Calculated properties

1. InAl3As4 (P-43m, #215), Mo(i), ordered structure, atoms exchanged with the bulk elements: hybrid DFT (HSE06) (remark: a lower state may be missing; a hybrid suits this metal reservoir poorly; not checked against measurements) defect formation energy E^f for a mid-gap Fermi level 3.19 eV, stable charge state q at midgap E_F 1 e, charge-state +2 formation energy (E_F at the VB maximum) 1.64 eV, charge-state +1 formation energy (E_F at the VB maximum) 2.11 eV, charge-state 0 formation energy (E_F at the VB maximum) 3.19 eV
2. wurtzite CdS (P6_3mc, #186), Au(Cd), each chemical potential set to the energy per atom of the pure element: r2SCAN+rVV10 with HSE06 band edges (remark: not checked against measurements) defect formation energy E^f for a mid-gap Fermi level 2.70 eV, stable charge state q at midgap E_F -1 e
3. Zn4SeS3 (P-43m), Sb on Zn's site, an ordered alloy, in the growth that favours it most, with chemical potentials relative to the elements of 0 eV for Sb and -1.23 eV for Zn: r2SCAN with HSE06 band edges (remark: not checked against measurements) defect formation energy E^f for a mid-gap Fermi level 1.86 eV
4. GaAlSb2 (P-4m2), Pb on Al's site, an ordered alloy, with the pure elements as reservoirs: rev-vdW-DF2 with HSE06 band edges (remark: not checked against measurements) defect formation energy E^f for a mid-gap Fermi level 1.35 eV, stable charge state q at midgap E_F 1 e
5. α-quartz GeO2 (P3_121, #152), Pt(Ge), each chemical potential set to the energy per atom of the pure element: rev-vdW-DF2 with HSE06 band edges (remark: not checked against measurements) defect formation energy E^f for a mid-gap Fermi level 6.51 eV, stable charge state q at midgap E_F 0.00 e
6. wurtzite InN, Pb(In), each chemical potential set to the energy per atom of the pure element: hybrid DFT (HSE06) (remark: an unsure finite-size correction; not checked against measurements) defect formation energy E^f for a mid-gap Fermi level 0.72 eV, stable charge state q at midgap E_F 1 e, charge-state +1 formation energy (E_F at the VB maximum) 0.38 eV